DFT results

We ran PBEsol on HSE06 geometries on Mo on Si's site in 3C-SiC (F-43m) (3C polytype, charge 0, spin 1, about Td symmetry, nucleus: Si with 4 C at 1.88 to 1.89 Å, 6.17 Å from the atom with the most spin, mean of 12 alike) (remark: the isotropic part lacks core polarization) and found that its isotropic HFCC of ²⁹Si is -1.22 MHz and its ²⁹Si anisotropic hyperfine parameter b (with A∥ = a + 2b) is -0.09 MHz.